DFT results

| Crystal | Space group | Theory | Result | experiment |
|---|---|---|---|---|
| tetragonal CeTiGe | #139 | r2SCAN meta-GGA | calculated density 6.30 g/cm3; energy above the convex hull of competing phases -29 meV/atom; cohesive energy 4.90 eV atom⁻¹; electronic density of states at the Fermi level N(EF) 0.45 per eV per atom | - |
| orthorhombic ZnAl4As4Se | #31 | r2SCAN meta-GGA | calculated density 4.01 g/cm3; energy above the convex hull of competing phases 1 meV/atom; cohesive energy 3.65 eV atom⁻¹ | - |
| alpha-dicobalt silicide | - | revTPSS | calculated density 7.90 g/cm3; electronic density of states at the Fermi level N(EF) 0.81 per eV per atom | density 7.42 g/cm³ (α (orthorhombic)) |
| monoclinic Y5Al3C4 | #12 | r2SCAN meta-GGA | calculated density 4.31 g/cm3; energy above the convex hull of competing phases 143 meV/atom; cohesive energy 5.55 eV atom⁻¹; electronic density of states at the Fermi level N(EF) 0.23 per eV per atom | - |
| rock-salt hafnium nitride | #225 | r2SCAN meta-GGA | calculated density 13.80 g/cm3; energy above the convex hull of competing phases 39 meV/atom; cohesive energy 7.45 eV atom⁻¹; electronic density of states at the Fermi level N(EF) 0.30 per eV per atom | density 14 g/cm³, cohesive energy 7.57 eV per atom (cubic, atomization energy from thermochemical data at 298 K) |
| cubic ThIrBi | #216 | r2SCAN meta-GGA | calculated density 13.22 g/cm3; energy above the convex hull of competing phases -81 meV/atom; cohesive energy 5.98 eV atom⁻¹; electronic density of states at the Fermi level N(EF) 0.01 per eV per atom | - |
| orthorhombic lanthanum zirconate (La2Zr2O7) | #36 | r2SCAN meta-GGA | calculated density 5.83 g/cm3; energy above the convex hull of competing phases 70 meV/atom; cohesive energy 7.28 eV atom⁻¹ | La2Zr2O7 (pyrochlore, Fd-3m): density 6.0941 g/cm³ (ceramic, theoretical density from XRD cell, X-ray lattice parameter) |
| tetragonal CoNiSi4 | #123 | r2SCAN meta-GGA | calculated density 5.03 g/cm3; energy above the convex hull of competing phases -27 meV/atom; cohesive energy 5.10 eV atom⁻¹; electronic density of states at the Fermi level N(EF) 0.17 per eV per atom | - |
| LaIr2Ga3 | Cmcm | r2SCAN meta-GGA | calculated density 11.09 g/cm3; energy above the convex hull of competing phases 30 meV/atom; cohesive energy 5.20 eV atom⁻¹; electronic density of states at the Fermi level N(EF) 0.43 per eV per atom | - |
| monoclinic CoMnV4O12 | #12 | r2SCAN+U | calculated density 4.20 g/cm3; energy above the convex hull of competing phases 0 meV/atom | - |
| La2Mn3Cu9Sb7 | P-6 | r2SCAN meta-GGA | calculated density 7.71 g/cm3; energy above the convex hull of competing phases 73 meV/atom; cohesive energy 3.67 eV atom⁻¹; electronic density of states at the Fermi level N(EF) 0.11 per eV per atom | - |
| trigonal CaBeSbH | #156 | r2SCAN meta-GGA | calculated density 4.12 g/cm3; energy above the convex hull of competing phases -89 meV/atom; cohesive energy 3.37 eV atom⁻¹ | - |